RPBE//rev-vdW-DF2 gives CH3CH2CH3(ads) → CH3CH2CH2(ads) + H(ads) on Al-terminated Al3Ti(110) an energy of the transition state relative to the gas-phase reactant of 2.01 eV.

r2SCAN gives interstitial Zn in Si (spin-polarized, total moment 1 μB at charge state +1 and 0 μB at charge state 0) (remark: this method missed its lab check) a transition level above valence band (+1/0) of 0.39 eV and a transition level below conduction band (+1/0) of 0.38 eV.

ωB97X-D3(BJ) gives gaseous Si(NCO) (name: (isocyanato)silicon) a Si-N distance of 1.709 Å.

ωB97M-V//ωB97X-D3(BJ) predicts that the gas-phase dissociative ionization e⁻ + FeCpH(CO) → FeCp(CO)⁺ + H + 2 e⁻ (remark: not checked against measurements; a ground state's spin is unsure) has a thermochemical threshold energy at 0 K of 9.23 eV.

B3LYP-D4/C-PCM with no outer waters gives [Ru(C3H6NO2)(H2O)4]²⁺(aq) (octahedral, doublet, ligand bound by 1 amine N and 1 carboxyl O; ligand, in any protonation state: L-alaninate) a highest harmonic wavenumber of 3794 cm-1.

rev-vdW-DF2//r2SCAN+rVV10 gives the etch step (*O)2SiF2 + NH3(g) → (*O)SiF2(NH2) + *OH (NH3 breaking the Si-O back bond; once the site has reacted with 1 HF) on α-cristobalite SiO2(101) surface with 4.9 single silanols/nm² (1.63 nm² supercell) (remark: not checked against measurements) an adsorption energy before reaction (negative if bound) of -0.69 eV, a reaction energy (from the separated reactants to the product) of 0.25 eV and a reaction energy (from the separated reactants to the product, at the best site found) of 0.08 eV.

rev-vdW-DF2 gives H absorbed interstitially just under the (110) surface of W (most favorable subsurface site in the top 2.15 Å for the most weakly adsorbed atom at a coverage of 15.8 H atoms per nm² (9 per supercell), the rest left on the surface) (remark: metastable, as a structure with another adatom moved lies lower) a height of H above the clean surface's top atoms of -0.33 Å, a distance from H to the nearest W of 1.85 Å, a distance from H to the nearest H of 2.11 Å, a distance from H to the nearest other H of the layer of 2.11 Å and a Bader charge of H of -0.49 e.

CCSD(T)-corrected RPA+rSE//r2SCAN+rVV10 predicts that SiCl4/β-Si3N4(10-10) with 4.5 NH2 and 4.5 NH per nm² (non-dissociative adsorption, θ = 0.76 nm⁻²) (remark: not checked against measurements; the cluster correction is less sure than usual) has an adsorption energy (negative if bound) of -0.73 eV.

HSE06 ΔSCF on r2SCAN geometries gives a Ga atom (with a share of the trapped electrons; neighbours O at 1.90, 1.93 and 1.94 Å; nearest metal Zn at 2.49 Å; 3.8 Å from the defect) at an O vacancy (charge 0; the missing O was bonded to 2 Ga and 1 Zn; nearest metals Ga at 2.3 Å, Zn at 2.7 Å, Ga at 3.1 Å, Ga at 3.2 Å and Zn at 3.5 Å) in amorphous InGaZnO4 (remark: not checked against measurements; a learned potential made the glass; includes a lasting rearrangement of the glass) a core-level Ga 2p binding-energy shift (relative to its element's mean in the defect-free film) of -0.79 eV.

r2SCAN-D4//ωB97X-D3(BJ) gives the process CFBrI2(g) + e⁻ → CBrI2(g) + F⁺(g) + 2e⁻ a thermochemical threshold energy at 0 K of 21.71 eV.

ωB97M-V//ωB97X-D3(BJ) gives the gas-phase dissociation CuCp(CO)⁺ → Cu(CO) + Cp⁺ (remark: not checked against measurements) a dissociation energy at 0 K of 4.35 eV.

HSE06 ΔSCF on r2SCAN+rVV10 geometries gives a C atom (in C6H18N3Sn; bonded to 3 H and N; C-N 1.47 Å) of the adsorbed product of the step O-H* + Sn(NMe2)4 → O-Sn(NMe2)3* + HNMe2 on hydroxylated monoclinic HfO2(001) surface (7.6 bridging OH/nm²) (coverage = 0.95/nm2) (remark: its lab check passed, but had no case like this; the product may have lower forms) a core-level C 1s binding energy (from the vacuum level of the adsorbate-free surface, calibrated to one measured line) of 290.57 eV.

ωB97M-V//ωB97X-D3(BJ) predicts that the dissociative attachment process e + SnH(NH2) → H⁻ + Sn(NH2) in the gas phase (remark: not checked against measurements) has a thermochemical threshold energy at 0 K of 1.94 eV.

LDA on r2SCAN+rVV10 geometries predicts that a short-circuited IrAl/PbTiO3/IrAl (001) heterostructure with Ir-terminated IrAl and with PbTiO3 in the tetragonal P4mm phase (16 cation planes thick, ending in TiO2 below and PbO above, CsCl-type IrAl strained to fit the film, abrupt single-domain model, at the top electrode) (remark: the same calculation in r2SCAN+rVV10 missed its lab check; the electrode is strained by up to 8.3%; carriers spilled into the film in r2SCAN+rVV10, so barriers and fields reflect a pinned band edge, not the interface; includes any change in the interface's bonding) has a change in the electron barrier on polarization switching (pointing away from the electrode minus toward it) of -0.01 eV.

optB88-vdW//rev-vdW-DF2 predicts that the reaction CCHCHCHC* → CCHCHCC* + H* on Rh(211) (remark: not checked against measurements) has a reaction energy (each species adsorbed separately) of 0.52 eV.

LDA gives wz-Zn0.67Mg0.33O alloyed with Se at an anion fraction of 8.33% (zero stress, one Zn32Mg16O44Se4 special quasirandom structure (SQS), single-domain) (remark: not checked against measurements) a piezoelectric constant e33 of 1.41 C/m², a piezoelectric constant e31 of -0.59 C/m², a piezoelectric constant e15 of -0.47 C/m² and a piezoelectric constant e31,f of a clamped film of -1.33 C/m².

ωB97M-V//r2SCAN+rVV10 gives the reaction Ga* + 3 F* + 2 Hacac(g) → Ga vacancy + GaF(acac)2(g) + 2 HF(g) at a top Ga atom (originally bonded to 5 F) on GaF3(01-12) at its fivefold site (surface unit cell of 2.01 nm²) (remark: r2SCAN+rVV10 missed its lab check on which materials etch) an overall reaction energy per atom removed of 3.37 eV.

ωB97M-V//ωB97X-D3(BJ) gives gaseous RuOCl2⁻ (doublet, anion of: dichlorooxoruthenium) an electronic energy of the quartet relative to the doublet of 0.30 eV.

optB86b-vdW on r2SCAN geometries gives Co migration by the vacancy mechanism in MoC (P-6m2) (on C's site, paired with a vacancy of C, rich limits set by the pure elements or spontaneous vacancies, ignoring other compounds) (remark: the same calculation in r2SCAN missed its lab check; diffusion in real samples may be far faster) an activation energy of diffusion with equilibrium vacancies (Mo-rich) of 3.35 eV and an activation energy of diffusion with equilibrium vacancies (C-rich) of 3.80 eV.

RPBE predicts that Nb at the Σ7 symmetric tilt grain boundary of bcc Mo with boundary plane (321) and tilt axis [-111] (one segregated atom for every 0.93 nm² of boundary) (remark: only its sign in r2SCAN was checked against measurements) has a Rice-Wang change in the work of separation per solute atom (negative if embrittling) (solute at its most stable site on either fracture surface) of 0.14 eV.

PBE0-D3(BJ)/SMD//B3LYP-D4 gives the aqueous reaction H2O2 + SiH2(OH)(SiH2PH2) → H2O + SiH2(OH)(OSiH2PH2) (undissociated molecules at 1 mol/L in pure water, no explicit solvent) (remark: checked against only a few measurements) a Gibbs energy of reaction at 25 °C of -507.9 kJ/mol.

HSE06 predicts that an In vacancy defect in bixbyite In2O3 (Ia-3) (charge +2, spin 3/2, on the In site with 6 O at a mean 2.19 Å, about C2 symmetry, nucleus: In with 6 O at 2.15 to 2.24 Å, 4.79 Å from the atom with the most spin) (remark: a lower, rearranged state exists; the state is in doubt; the ground state is unsure; the isotropic part lacks core polarization) has an isotropic ¹¹⁵In hyperfine coupling a of -5.52 MHz and an axial ¹¹⁵In hyperfine coupling b (A∥ = a + 2b) of -0.14 MHz.

r2SCAN with semicore states gives an O atom (bonded to 2 In and 2 Ga at 1.95 to 2.65 Å) in amorphous In-Ga oxide (In:Ga = 1:1) (defect-free, quenched sample 1) (remark: such values missed their lab check; a learned potential made the glass) a quadrupole coupling C_Q of ¹⁷O of 3.36 MHz.

transition-state theory on rev-vdW-DF2//r2SCAN+rVV10 predicts that the etch step *PtBr + *Br → PtBr2(g) (the Pt is an adatom, and takes Br from the terrace) on Pt(111) with 0.9 Br/nm² on the terrace (surface unit cell of 1.07 nm²) (remark: not checked against measurements; a higher saddle may lie on the way; its electronic state is in doubt; the products lie above the transition state) has a log10 of the rate constant of crossing the barrier in s⁻¹ (25 °C) of 10.3, a log10 of the rate constant of crossing the barrier in s⁻¹ (250 °C) of 11.3 and a log10 of the rate constant of crossing the barrier in s⁻¹ (600 °C) of 11.9.

rev-vdW-DF2 gives the reaction tmm* + O* → CH2C(CH)CH2* + OH* on Ru(10-15) (tmm: trimethylenemethane) a C-H distance in the transition state (breaking bond) of 1.48 Å, a H-O distance in the transition state (forming bond) of 1.30 Å, a magnitude of the transition state's imaginary frequency (rigid slab) of 1612 cm-1, a net Bader charge on the adsorbate in the transition state of -1.27 e and a zero-point correction to the forward barrier of -0.21 eV.

HSE06 + Boltzmann transport with a constant mean free path gives KCu4As2 (R-3m) (r2SCAN structure) (remark: not checked against measurements) a transverse orbital magnetoresistance Δρ/ρ (averaged over three axes, with field times mean free path at 100 T nm) of 1.1 %, a transverse orbital magnetoresistance Δρ/ρ (averaged over three axes, with field times mean free path at 1000 T nm) of 40 %, a longitudinal orbital magnetoresistance Δρ/ρ (averaged over three axes, with field times mean free path at 100 T nm) of 1.1 % and a longitudinal orbital magnetoresistance Δρ/ρ (averaged over three axes, with field times mean free path at 1000 T nm) of 24 %.

RPBE//rev-vdW-DF2 predicts that the reaction HfCl* → Hf* + Cl* on Si-terminated HfSi(210) (axes b < c < a) has an activation barrier from the adsorbed reactant of 1.25 eV.

DD-r2SCAN predicts that Si incorporated on the N sublattice in AlN (spin-polarized, total moment 2 μB at charge state +1 and 1 μB at charge state 0) has a transition level above valence band (+1/0) of 2.77 eV and a transition level below conduction band (+1/0) of 3.87 eV. Experiment gives AlN (P63mc) a defect level below the conduction band of 250 meV, or 0.25 eV (for Si, donor, activation energy).

ωB97M-V//ωB97X-D3(BJ) gives the gas-phase dissociative ionization e⁻ + TiCp → Ti + Cp⁺ + 2 e⁻ (remark: not checked against measurements; a ground state's spin is unsure) a thermochemical threshold energy at 0 K of 11.70 eV.

PBEsol predicts that a (001)-oriented rock-salt MgO/BeO superlattice (alternating 3 and 1 cation layers, zero stress, space group P21, pseudocubic axes with a ≤ b) (remark: the same calculation in PBEsol on the r2SCAN+rVV10 structure missed its lab check; functionals give different space groups) has an optical permittivity along a of 3.17, an optical permittivity along b of 3.18 and an optical permittivity along c of 3.27.

PBEsol ΔSCF on HSE06 geometries gives a Si atom (bonded to 4 Si at 2.36 to 2.51 Å; 4.2 Å from the defect's centre; 8.1 Å into the Si from the interface) at interstitial H (charge -1; 8.1 Å into the Si from the interface) in a stack of Si3N4/Si(001) stack (remark: atoms' shifts narrowly missed their lab check; one small model of the interface; the frozen core made Si's shifts 12% too large in test molecules) a core-level Si 2p binding-energy shift (relative to the same atom without the defect) of -0.59 eV, an initial-state part of the Si 2p shift (relative to the same atom without the defect) of -0.49 eV and a final-state (screening) part of the Si 2p shift (relative to the same atom without the defect) of -0.10 eV.

B2GP-PLYP-D3(BJ)//ωB97X-D3(BJ) gives the gas-phase ion-pair formation e⁻ + MoO2Cl2(OMe2) → MoOCl2(OMe2)⁺ + O⁻ + e⁻ (remark: not checked against measurements) a thermochemical threshold energy at 0 K of 11.92 eV.